Calculated properties

crystal; system; method; remark; pre-reaction adsorption energy, negative when bound [eV]; energy change on going from the separated reactants to the product [eV]
H-covered 4H-SiC(000-1) with bilayer steps, apart from the reacting sites; "reaction SiH3CH3(g) → SiH2CH3* + H* (dissociative adsorption; SiH2CH3 goes to the C atom and H to the Si atom) at an atom of a step's edge and a top atom bonded to it (bare Si and bare C), 2.62 nm² supercell"; HSE06-D3(BJ)//r2SCAN+rVV10; not checked against measurements; -0.65; -3.36